Relaxed structures from a DFT study of Sn on Ga's site next to a vacancy of Ga in GaAs (F-43m)

They can include metastable forms, forms that only their symmetry keeps from distorting, and reference structures, such as a clean host or a free molecule. Many lattices were held, and may come from another functional. Learned potentials proposed many of the starting structures, and made any amorphous part.

A supercell with the defect (108 As, 106 Ga and 1 Sn atoms, charge -1, net moment 1 μB), relaxed in HSE06:
215
Lattice="0 0 -17.0037 17.0042 0 0 0 -17.0043 0" pbc="T T T"
Ga 14.144 -14.142 -16.983
Ga 2.841 -8.467 -17.001
Ga 14.189 -8.48 -16.997
Ga 0.098 -5.577 -16.923
As 1.598 -4.063 -15.712
As 7.063 -15.614 -15.6
As 12.746 -15.589 -15.586
As 9.91 -12.756 -15.591
As 4.258 -12.745 -15.589
As 15.589 -12.741 -15.587
As 1.422 -9.905 -15.589
As 7.08 -9.908 -15.588
As 12.757 -9.911 -15.59
As 9.915 -7.085 -15.589
As 15.615 -7.058 -15.593
As 4.246 -7.043 -15.593
As 7.068 -4.267 -15.605
As 12.751 -4.26 -15.585
As 4.198 -1.498 -15.647
As 9.916 -1.422 -15.591
As 1.474 -15.54 -15.532
As 15.55 -1.496 -15.509
Ga 14.158 -16.998 -14.155
Ga 5.664 -14.185 -14.181
Ga 11.327 -14.169 -14.169
Ga 16.988 -14.152 -14.15
Ga 2.833 -11.326 -14.176
Ga 8.492 -11.333 -14.177
Ga 14.166 -11.328 -14.166
Ga 0.001 -8.489 -14.167
Ga 5.649 -8.474 -14.192
Ga 11.332 -8.501 -14.173
Ga 8.489 -5.662 -14.184
Ga 14.179 -5.678 -14.168
Ga 2.755 -5.608 -14.233
Ga 0.078 -2.965 -14.19
Ga 5.638 -2.85 -14.199
Ga 11.334 -2.838 -14.174
Ga 2.854 -0.079 -14.177
Ga 8.491 -0.01 -14.178
As 4.25 -15.606 -12.764
As 9.91 -15.592 -12.757
As 7.078 -12.759 -12.761
As 12.749 -12.754 -12.754
As 4.252 -9.91 -12.761
As 9.914 -9.921 -12.757
As 15.588 -9.916 -12.753
As 1.423 -7.077 -12.76
As 7.081 -7.083 -12.758
As 12.75 -7.089 -12.753
As 4.238 -4.269 -12.766
As 9.916 -4.254 -12.758
As 1.397 -1.439 -12.754
As 7.071 -1.427 -12.767
As 15.588 -15.59 -12.744
As 1.42 -12.745 -12.749
As 15.581 -4.262 -12.74
As 12.747 -1.421 -12.747
Ga 2.831 -14.182 -11.341
Ga 8.496 -14.172 -11.34
Ga 14.167 -14.169 -11.332
Ga 0 -11.329 -11.331
Ga 5.662 -11.335 -11.347
Ga 11.332 -11.335 -11.337
Ga 2.831 -8.494 -11.344
Ga 8.496 -8.499 -11.343
Ga 14.17 -8.5 -11.334
Ga 0.002 -5.679 -11.335
Ga 5.659 -5.664 -11.345
Ga 11.335 -5.668 -11.338
Ga 2.844 -2.84 -11.347
Ga 8.495 -2.839 -11.343
Ga 14.175 -2.838 -11.332
Ga 0.008 -0.012 -11.333
Ga 5.668 -0.012 -11.339
Ga 11.328 -0.003 -11.335
As 1.416 -15.589 -9.916
As 7.083 -15.59 -9.923
As 12.75 -15.589 -9.919
As 4.25 -12.756 -9.926
As 9.916 -12.755 -9.923
As 15.588 -12.751 -9.918
As 1.421 -9.914 -9.917
As 7.083 -9.922 -9.925
As 12.752 -9.919 -9.919
As 4.252 -7.086 -9.921
As 9.918 -7.087 -9.922
As 15.587 -7.088 -9.912
As 1.42 -4.253 -9.922
As 7.084 -4.255 -9.922
As 12.754 -4.253 -9.916
As 4.251 -1.421 -9.917
As 9.915 -1.422 -9.92
As 15.588 -1.419 -9.914
Ga 0.003 -14.168 -8.499
Ga 5.664 -14.174 -8.503
Ga 11.334 -14.171 -8.503
Ga 2.834 -11.335 -8.5
Ga 8.499 -11.336 -8.505
Ga 14.172 -11.332 -8.5
Ga 0.006 -8.497 -8.495
Ga 5.668 -8.503 -8.505
Ga 11.337 -8.5 -8.501
Ga 2.839 -5.665 -8.501
Ga 8.503 -5.668 -8.503
Ga 14.176 -5.665 -8.495
Ga 0.009 -2.837 -8.499
Ga 5.669 -2.839 -8.499
Ga 11.339 -2.837 -8.499
Ga 2.836 -0.005 -8.497
Ga 8.497 -0.006 -8.504
Ga 14.17 -0.003 -8.501
As 4.254 -15.591 -7.083
As 9.914 -15.588 -7.09
As 15.588 -15.587 -7.087
As 1.42 -12.752 -7.079
As 7.084 -12.755 -7.088
As 12.752 -12.751 -7.087
As 4.251 -9.915 -7.081
As 9.92 -9.92 -7.088
As 15.589 -9.913 -7.084
As 1.422 -7.08 -7.079
As 7.087 -7.089 -7.089
As 12.757 -7.084 -7.082
As 4.254 -4.252 -7.082
As 9.923 -4.253 -7.085
As 15.597 -4.251 -7.077
As 1.422 -1.421 -7.08
As 7.086 -1.419 -7.085
As 12.759 -1.421 -7.08
Ga 2.837 -14.178 -5.661
Ga 8.498 -14.174 -5.668
Ga 14.173 -14.168 -5.672
Ga 0.01 -11.32 -5.667
Ga 5.668 -11.336 -5.668
Ga 11.338 -11.333 -5.667
Ga 2.844 -8.484 -5.652
Ga 8.505 -8.501 -5.668
Ga 14.18 -8.493 -5.66
Ga 5.674 -5.673 -5.663
Ga 11.343 -5.666 -5.662
Ga 8.5 -2.841 -5.666
Ga 14.186 -2.834 -5.655
Ga 0 0 -5.667
Ga 5.66 -0.016 -5.658
Ga 11.33 -0.005 -5.675
Ga 0.021 -5.654 -5.648
Ga 2.843 -2.835 -5.649
As 7.084 -15.591 -4.253
As 12.743 -15.582 -4.264
As 9.918 -12.752 -4.254
As 15.587 -12.738 -4.26
As 7.085 -9.918 -4.253
As 12.757 -9.914 -4.251
As 9.924 -7.085 -4.251
As 7.088 -4.253 -4.256
As 9.919 -1.419 -4.253
As 1.428 -15.605 -4.248
As 4.252 -12.754 -4.25
As 1.421 -9.904 -4.242
As 4.249 -7.062 -4.232
As 15.598 -7.076 -4.244
As 1.438 -4.252 -4.227
As 12.764 -4.251 -4.243
As 4.266 -1.429 -4.236
As 15.615 -1.427 -4.236
Ga 0.025 -14.149 -2.869
Ga 14.149 -0.023 -2.871
Ga 5.662 -14.182 -2.833
Ga 11.332 -14.169 -2.835
Ga 2.843 -11.326 -2.832
Ga 8.501 -11.335 -2.835
Ga 14.18 -11.321 -2.83
Ga 0.028 -8.465 -2.812
Ga 5.672 -8.489 -2.837
Ga 11.343 -8.495 -2.832
Ga 8.494 -5.672 -2.838
Ga 14.199 -5.65 -2.816
Ga 2.92 -5.581 -2.751
Ga 5.616 -2.928 -2.791
Ga 0.083 -2.784 -2.781
Ga 11.333 -2.84 -2.833
Ga 2.779 -0.078 -2.805
Ga 8.492 -0.013 -2.832
As 15.519 -15.519 -1.484
As 4.239 -15.614 -1.441
As 9.916 -15.59 -1.422
As 7.081 -12.755 -1.421
As 1.422 -12.75 -1.416
As 12.746 -12.738 -1.422
As 4.251 -9.906 -1.415
As 9.914 -9.91 -1.419
As 15.599 -9.903 -1.416
As 7.073 -7.071 -1.414
As 12.763 -7.076 -1.416
As 1.436 -7.036 -1.404
As 9.912 -4.251 -1.417
As 15.635 -4.244 -1.408
As 7.072 -1.439 -1.443
As 12.753 -1.421 -1.416
As 4.122 -4.06 -1.258
As 1.706 -1.68 -1.286
Ga 5.596 -5.6 -0.086
Sn 0.067 -0.086 -0.091
Ga 2.871 -14.163 -0.024
Ga 8.489 -14.182 -0.006
Ga 0.01 -11.322 0
Ga 5.671 -11.324 -0.006
Ga 11.328 -11.325 -0.002
Ga 8.49 -8.488 -0.007
Ga 11.331 -5.669 -0.003
Ga 14.171 -2.865 -0.019
Ga 8.481 -2.835 0
Ga 5.632 -0.054 -0.021
Ga 11.33 -0.005 -0.004
